Calculated properties

crystal	symmetry	method	450 nm reflectance [%]	550 nm reflectance [%]	633 nm reflectance [%]	650 nm reflectance [%]
Rh5IrPt4	P4/mmm	DFT-r2SCAN	75	79	80	80
CaRh2Zn4	P4_2/mnm	DFT-r2SCAN	53	59	61	61
Y3Mg7	C2/m	DFT-r2SCAN	59	57	60	60
La2RhGa3	Fmmm	DFT-r2SCAN	47	42	48	51
Sm2Al3Ge4	Cmce	DFT-r2SCAN	61	63	62	62
Y2Pt2Bi	P4/mbm	DFT-r2SCAN	52	60	64	64
La3ZrN4	Cmmm	DFT-r2SCAN	24	22	18	18
BaCu2SnGe	P4/nmm	DFT-r2SCAN	40	43	52	53
SrPdPtSn2	P4/nmm	DFT-r2SCAN	49	64	66	66
Pt7Sb	Fm-3m	DFT-r2SCAN	56	62	58	59
La6SnSe3S2	C2/m	r2SCAN+rVV10	25	28	30	31
MgAgSn2	P4/mmm	DFT-r2SCAN	74	75	67	65
CaSc3In4	R-3m	DFT-r2SCAN	55	54	53	54
Sc8CP3Te3	R-3m	DFT-r2SCAN	35	29	29	29
IrPtZn4Ge2	P-6m2	DFT-r2SCAN	51	50	51	50
β-magnesium silver antimonide	-	DFT-r2SCAN	55	47	49	48
Rb2HgBr	Cmcm	r2SCAN+rVV10	7	13	20	21
Pd8As2Te	C2/m	DFT-r2SCAN	48	47	56	57
Sr2Au7Sn	P-4m2	DFT-r2SCAN	44	60	61	61
Rh2GeAs	P2_1/m	DFT-r2SCAN	48	54	52	51
SrCa2Zn2	Cmmm	DFT-r2SCAN	65	71	76	77
Sc3Pd2Al3	P-62m	DFT-r2SCAN	53	58	58	58
MgHfIrCu	F-43m	DFT-r2SCAN	39	40	42	44
SrCaMg2In4	R-3m	DFT-r2SCAN	67	66	61	61